* orthorhombic La₂OTe₂ (Ibam): MACE-MPA-0 (machine-learned potential) volume 28 Å³ per atom
* tetragonal Al₂Hg₂Sr (I4/mmm): HSE12s volume 24 Å³ per atom
* rhombohedral ordered CdSe₀.₇₅Te₀.₂₅ (R3m): DFT (r2SCAN) lowest optical phonon at the zone centre (negative if imaginary) 24.64 cm⁻¹
* tetragonal PtCaN (P4₂/mmc), (110) in-plane biaxial strain of +4.5%, no out-of-plane cell relaxation: DFT (PBEsol) (remark: without LO-TO splitting) highest zone-center phonon frequency 777 cm⁻¹
* cubic Al₂Pd (Fm3̄m), (001) biaxial strain, ε = +1.2%: LAK density of states within about 0.2 eV of the Fermi level 0.374 states/eV per atom, mean Fermi velocity 10.99 10⁵ m/s, energy relative to the unstrained cell 2.138 meV/atom, mean in-plane stress, positive in tension 1.568 GPa
* PdAgC2 (P63/mmc), on the lattice of PdAgO2: MS1 density of states within about 0.2 eV of the Fermi level 0.795 states/eV per atom
* orthorhombic PbSn₂SiO₈ (Imm2): PET-MAD-S 1.6 (machine-learned potential) bulk modulus 198 GPa
* ScPt5Al2 (I4/mmm): DFT (PBEsol) density of states within about 0.2 eV of the Fermi level 0.204 states/eV per atom, shear modulus (Hill average) 92.22 GPa, Young's modulus (Hill average) 242.0 GPa, elastic constant C11 309.4 GPa, elastic constant C12 165.0 GPa, elastic constant C13 172.2 GPa